Simulation summary

crystal & symmetry & functional & result \\
\hline
Ag$_{2}$BiSbSe$_{4}$ & Imma, #74 & DFT (r2SCAN) & Sb quadrupolar coupling magnitude 12.4 MHz; highest-frequency Sb NQR line 3.66 MHz \\
C$_{9}$H$_{6}$Cl$_{3}$NO & P2$_{1}$/c, #14 & r2SCAN+rVV10 & N quadrupolar coupling magnitude 3.83 MHz; highest-frequency N NQR line 2.99 MHz \\